DFT results

| crystal | functional | result |
|---|---|---|
| orthorhombic P₂O₅(100) on a cubic ZnSe(110) substrate | r2SCAN+rVV10 with HSE06 band edges | valence band offset ΔEv (positive if lower in ZnSe) -4.91 eV; conduction band offset ΔEc (positive if lower in ZnSe) 0.358 eV |
| Fm-3m SrS(100) on Pbam PbZrO3(001) | r2SCAN+rVV10 with HSE06 band edges | valence band offset ΔEv (positive if lower in PbZrO₃) 1.08 eV; conduction band offset ΔEc (positive if lower in PbZrO₃) 0.965 eV |
| cubic NaCl(110) on a cubic BeS(110) substrate | r2SCAN+rVV10 with HSE06 band edges | valence band offset ΔEv (positive if lower in BeS) -1.33 eV; conduction band offset ΔEc (positive if lower in BeS) 1.27 eV |
| γ-Li₃PO₄(100) on an enargite Cu₃AsS₄(110) substrate | r2SCAN+rVV10 with HSE06 band edges | valence band offset ΔEv (positive if lower in Cu₃AsS₄) -2.50 eV; conduction band offset ΔEc (positive if lower in Cu₃AsS₄) 4.49 eV |
| trigonal HfSe₂(0001) on a palmierite-type Ba₃V₂O₈(0001) substrate | r2SCAN+rVV10 with HSE06 band edges | valence band offset ΔEv (positive if lower in Ba₃V₂O₈) 0.145 eV; conduction band offset ΔEc (positive if lower in Ba₃V₂O₈) -4.20 eV |
| hexagonal BN(0001) on an ε-GaSe(0001) substrate, lattice match 2 | r2SCAN+rVV10 with HSE06 band edges | valence band offset ΔEv (positive if lower in GaSe) -1.16 eV; conduction band offset ΔEc (positive if lower in GaSe) 2.58 eV |
| cubic InP(111)B on a rhombohedral TlBiS₂(0001) substrate | r2SCAN+rVV10 with HSE06 band edges | valence band offset ΔEv (positive if lower in TlBiS₂) 0.214 eV; conduction band offset ΔEc (positive if lower in TlBiS₂) 1.20 eV |
| tetragonal ZnSnP₂(110) on a tetragonal AlInP₂(100) [zincblende (110)] substrate | r2SCAN+rVV10 with HSE06 band edges | valence band offset ΔEv (positive if lower in AlInP₂) 0.312 eV; conduction band offset ΔEc (positive if lower in AlInP₂) -0.158 eV |
| cubic KBr(110) on a cubic CsPbCl₃(110) substrate | r2SCAN+rVV10 with HSE06 band edges | valence band offset ΔEv (positive if lower in CsPbCl₃) -1.63 eV; conduction band offset ΔEc (positive if lower in CsPbCl₃) 2.33 eV |
| P63mc CdS(10-10) on P4mm PbTiO3(100) | r2SCAN+rVV10 with HSE06 band edges | valence band offset ΔEv (positive if lower in PbTiO₃) 0.297 eV; conduction band offset ΔEc (positive if lower in PbTiO₃) -0.369 eV |
| Fm-3m K2O(110) on Fm-3m BaS(100) | r2SCAN+rVV10 with HSE06 band edges | valence band offset ΔEv (positive if lower in BaS) -0.0175 eV; conduction band offset ΔEc (positive if lower in BaS) 0.132 eV |
| orthorhombic PbO(100) on a hexagonal BaNiO₃(101̄0) substrate | r2SCAN+rVV10 with HSE06 band edges | valence band offset ΔEv (positive if lower in BaNiO₃) 0.564 eV; conduction band offset ΔEc (positive if lower in BaNiO₃) 0.267 eV |